Q: What does r2SCAN give for PuCu2Na2S4 (C2/m, #12)?
A: The E_form is -1.23 eV per atom.

Q: What does r2SCAN give for Ni2Si (Pmmn, #59)?
A: The E_form is -0.48 eV per atom.
When Ni2Si (anti-PbCl2 type, low-temperature form, Pnma) is measured, the formation enthalpy is -132 kJ/mol (298 K).